| Crystal | Space group | Theory | Bulk modulus [GPa] |
|---|---|---|---|
| Mg(ClO$_3$)$_2$·2H$_2$O | P2$_1$/c | r²SCAN+rVV10 | 26 |
| Cs2Cu3HfF12 | R-3m | DFT (r2SCAN) | 39 |
| LiAgHgI4 | I-4 | r²SCAN+rVV10 | 17 |
| C$_{16}$H$_{22}$La$_2$O$_{14}$P$_4$ | P-1 | r²SCAN+rVV10 | 34 |